Simulation summary

orthorhombic NbMoSe4 in Amm2 was studied in PET-OMAD-S (machine-learned potential) (remark: doubtful: it includes the strain energy of another functional's geometry), where its ΔE vs. Pmmn order equals 19.30 meV/atom.
Au2SnBi in Pmma was studied in optPBE-vdW (remark: doubtful: it includes the strain energy of another functional's geometry), where its ΔE vs. Pmmn order equals 16.62 meV/atom.